Calculated properties

Within VASP (PBE, rigid bands), H|Ge1Si1|F at +2.5% strain with 5×10¹² electrons per cm² is found to have a Stark shift of the gap of 6 meV.

rhombohedral BI2Zr2 [R-3m] was studied in rev-vdW-DF2, where its formation energy equals -0.90 eV/atom.

Within r2SCAN+rVV10, tetragonal CaRbSb [P4/nmm] is found to have a magnetic moment of 0.00 μB/atom.

Within r2SCAN+rVV10, tetragonal GePb2Pd2 [I4/mmm] is found to have a volume of 20.5 Å³/atom.

monoclinic O4PSb [P2_1/m] was studied in BEEF-vdW, where its volume equals 15.0 Å³/atom.

Within r²SCAN, NaCl-type NpP is found to have a largest atomic moment of 3.52 μB, a magnetisation of 0.95 T, a size of the spin polarisation at Fermi level of 48 % and a lead of parallel spins over the best other order of 34 meV per magnetic atom. Measurements on NpP (Fm-3m) find an ordered moment of 1.8 μB (NaCl type, for Np, smaller of two moments in 3+3- structure).

CaBeZnAs2 [P2/m] was studied in HSE06, where its theoretical band gap equals 1.02 eV.

NbIO6 [P21] was studied in HSE06, where its theoretical band gap equals 2.88 eV.